First-principles data

According to r²SCAN, Si3Ge (P-4m2) with S on 2.08% of the Si sites (7.5×10²⁰ cm⁻³) (ordered alloy, periodic array of neutral dopants, site beside 2 Si and 2 Ge, at the undoped r2SCAN lattice, a competing form, moved to the site beside 4 Si, site symmetry -42m) (remark: not checked against measurements) has an energy relative to the lowest-energy form with site symmetry mm2 of 0.28 eV, an avg. NN bond length at the S atom of 2.463 Å and a S off-center displacement of 0.00 Å.